Computed values

gaseous Pt(CH3)2(NH2)2(CO) was studied in ωB97X-D3(BJ), where its electric dipole moment equals 1.86 D.

An O atom (bonded to 4 In at 2.10 to 2.28 Å) in a-InGaZnO (In:Ga:Zn = 10:1:1) (melt-quench model no. 6, without defects) was studied in HSE06 on r²SCAN geometries (remark: such values missed their lab check; a learned potential made the glass), where its C_Q (e²qQ/h) of ¹⁷O equals -1.84 MHz.

the post-reactive complex in the gas-phase abstraction reaction of MoO2F2 with SiCl3 to give MoO2F and SiCl3F (2S+1 = 2) was studied in PW6B95-D3(BJ)//ωB97X-D3(BJ) (remark: not checked against measurements), where its relative enthalpy ΔH at 298 K (isolated reactants taken as zero) equals -105.5 kJ mol⁻¹.

Within DFT (r2SCAN), an O atom (bonded to 3 In and 1 Zn; 2.70 Å from the defect) at an O vacancy holding one H (charge -1; as H on metal; the missing O was bonded to 3 In and 1 Zn; nearest metals Zn at 2.1 Å, In at 2.3 Å, In at 2.5 Å, In at 2.5 Å and In at 2.8 Å) in amorphous InGaZnO4 of low density (5.53 g/cm³) (remark: such values missed their lab check; a learned potential made the glass; it may ionize in a larger cell; metals trap two of the electrons, and in HSE06 such forms are almost never as stable as charge +1) is found to have a C_Q (e²qQ/h) of ¹⁷O of -2.81 MHz and a η (EFG) of 0.48.